First-principles data

With PBEsol, we obtain for FeNbO4 [Cmmm] an E_f of -2.06 eV atom⁻¹.

Calculations on SrPbSnTiO6 [I-4] (+1.5% biaxial strain in the (100) plane, other dimensions held) with HSE06 yield a theoretical E_gap of 4.09 eV.

Calculations on Ge5Se2Te3 [R-3m] with r²SCAN yield a lattice parameter a of 4.126 Å, a c-axis lattice parameter of 50.36 Å, a crystal density of 6.065 g/cc and a mean NN distance of 2.903 Å.

Calculations on ordered AlP0.5As0.5 [P3m1] (+2.4% shear strain between [1-100] and [0001]) with GW (G0W0 from LDA) yield a theoretical E_gap of 2.18 eV.

Calculations on a sheet of LiAlCl4 with PBEsol yield an electron affinity χ of 3.10 eV.

Calculations on Mn6Cd2CN [P4/mmm] with HSE06 yield a theoretical E_gap of 0.00 eV.

With optB88-vdW, we obtain for Sn5CuO6 [Pmm2] a density of states within about 0.4 eV of the Fermi energy of 0.176 states/eV per atom.

Calculations on a 2D form of Pb3SO6 with PBE0@PBE yield a VBM depth below vacuum of 7.07 eV.